Calculated properties

HSE06 gives orthorhombic Tl2Pa2Se5 in Cmce a calculated band gap of 1.2 eV.